First-principles data

Calculations on Fe2BSb in P2_1 (biaxial ε_∥ = +2.25%, (001) plane) with GGA-PBE yield a net magnetization of 0.9 Bohr magnetons per atom.

Calculations on ZrSiC2 in P6_3mc with MACE-MPA-0 (machine-learned potential) yield a bulk modulus B_0 of 147 GPa.